First-principles data

At the r2SCAN level, HLuOSe [#11] (remark: doubtful) shows an orientationally averaged effective hole mass (harmonic average) of 0.771 mₑ.

According to MGGAC, BaO$_3$Pd [#186] has an orientationally averaged effective hole mass (harmonic average) of 3.351 mₑ.

At the PBEsol level, Cl$_3$FH$_2$Na$_2$ [#6] (remark: doubtful) shows an orientationally averaged effective hole mass (harmonic average) of 2.465 mₑ.

At the r2SCAN level, a sheet of PbO [P63mc] (1 layer) shows an orientationally averaged effective hole mass (harmonic average) of 1.613 mₑ.

At the HSE06 level, a 2D sheet of InSbSn$_2$Te$_5$ [#4] (2 layers) (remark: doubtful: differences from other cells or methods may come from unequal k-meshes, smearings or other settings) shows an orientationally averaged effective hole mass (harmonic average) of 0.264 mₑ.

At the rVV10 level, HfZrS3Se [C2/m] shows an orientationally averaged effective hole mass (harmonic average) of 0.648 mₑ, a G$_{VRH}$ of 24.00 GPa, an isotropic Young's modulus in the Voigt–Reuss–Hill (VRH) scheme of 59.42 GPa and a VRH Poisson's ratio of 0.238.

At the rSCAN level, SrCaSi [F-43m] shows an orientationally averaged effective hole mass (harmonic average) of 0.620 mₑ.

According to mTASK, Rb5Cl4I [C2/m] (remark: doubtful) has an orientationally averaged effective hole mass (harmonic average) of 2.763 mₑ.

According to rVV10, a 2D sheet of Mo$_2$S$_6$W [#8] (1 layer) has an orientationally averaged effective hole mass (harmonic average) of 0.741 mₑ.

According to r²SCAN+D3(BJ), I$_6$SnSr$_2$ [#12] has an orientationally averaged effective hole mass (harmonic average) of 1.061 mₑ.

According to LDA, BiNbO4 [Cmc21] has an orientationally averaged effective hole mass (harmonic average) of 1.472 mₑ.

At the PBEsol level, Na4Y2ScInSe8 [C2/m] shows an orientationally averaged effective hole mass (harmonic average) of 0.311 mₑ and a Na$_2$YScSe$_4$–Na$_2$YInSe$_4$ mixing energy (P2/m endmembers as reference) of 4.783 meV atom⁻¹.

According to r2SCAN, ordered PbSnSe$_{1.5}$Te$_{0.5}$ [#38] has an orientationally averaged effective hole mass (harmonic average) of 0.112 mₑ.

At the r²SCAN+D3(BJ) level, ordered W$_{0.25}$Mo$_{0.75}$SeTe [#8] shows an orientationally averaged effective hole mass (harmonic average) of 1.038 mₑ.

At the HSE06 level, hexagonal AgLaCdF₆ [P6̄] (remark: doubtful) shows an orientationally averaged effective hole mass (harmonic average) of 8.776 mₑ.

At the PBEsol level, Cd$_3$MgSSeTe$_4$Zn$_2$ [#8] shows an orientationally averaged effective hole mass (harmonic average) of 0.197 mₑ and a Mg$_3$Cd$_3$SeSTe$_4$–Zn$_3$Cd$_3$SeSTe$_4$ mixing energy (Cm endmembers as reference) of 7.195 meV atom⁻¹.

At the r²SCAN+D3(BJ)-ATM+SOC level, ordered SrS$_{0.25}$Se$_{0.75}$ [#13] shows an orientationally averaged effective hole mass (harmonic average) of 0.480 mₑ.

According to OFR2, MgGa2Te4 [I-42m] (remark: doubtful) has an orientationally averaged effective hole mass (harmonic average) of 0.298 mₑ.

According to rSCAN, InSe$_3$Y [#156] has an orientationally averaged effective hole mass (harmonic average) of 0.558 mₑ.

At the HSE06 level, Lu8O8H5F3 [R3m] shows an orientationally averaged effective hole mass (harmonic average) of 2.018 mₑ and a LuOF–LuOH mixing energy (R$\bar{3}$m endmembers as reference) of 11.13 meV atom⁻¹.

At the r²SCAN+D3(BJ)-ATM level, ordered InAlTe$_{2.5}$S$_{0.5}$ [#8] shows an orientationally averaged effective hole mass (harmonic average) of 0.525 mₑ and an InAlS$_3$–InAlTe$_3$ mixing energy (Cmc21 endmembers as reference) of 35.52 meV atom⁻¹.

According to r2SCAN, BrI$_2$Pt [#15] (remark: doubtful) has an orientationally averaged effective hole mass (harmonic average) of 1.834 mₑ.

At the PBEsol level, BeS$_5$Zn$_4$ [#160] shows an orientationally averaged effective hole mass (harmonic average) of 0.417 mₑ, a G$_{VRH}$ of 37.48 GPa, an isotropic Young's modulus in the Voigt–Reuss–Hill (VRH) scheme of 97.53 GPa, an elastic stiffness coefficient c$_{11}$ of 136.8 GPa and an elastic stiffness coefficient c$_{12}$ of 55.70 GPa.

At the LDA level, Ca2SCl2 [R-3m] shows an orientationally averaged effective hole mass (harmonic average) of 0.946 mₑ.

At the r²SCAN+rVV10 level, CdGeO$_6$Te [#149] shows an orientationally averaged effective hole mass (harmonic average) of 1.136 mₑ.

At the LDA level, a sheet of WSSe [Pm] (2 layers) shows an orientationally averaged effective hole mass (harmonic average) of 1.132 mₑ.

According to HLE16, ordered Cd$_{0.5}$Mg$_{0.125}$Hg$_{0.125}$Zn$_{0.25}$Te [#44] has an orientationally averaged effective hole mass (harmonic average) of 0.320 mₑ.

At the LDA+U level, MnPbTeO6 [P312] (remark: not the ground state) shows an orientationally averaged effective hole mass (harmonic average) of 0.537 mₑ and a max. atomic spin moment m$_s$ of 3.020 μ_B.

According to r2SCAN, ordered Sn$_{0.25}$Si$_{0.75}$O$_2$ [#156] has an orientationally averaged effective hole mass (harmonic average) of 2.172 mₑ.

According to HSE06, CuNbO$_3$ [#148] (remark: doubtful) has an orientationally averaged effective hole mass (harmonic average) of 4.487 mₑ.

According to PBEsol, BaMgO$_7$Si$_2$Sr [#4] (remark: doubtful) has an orientationally averaged effective hole mass (harmonic average) of 4.801 mₑ.

At the WC level, ordered In$_{0.5}$Al$_{0.5}$Se [#2] shows an orientationally averaged effective hole mass (harmonic average) of 0.331 mₑ.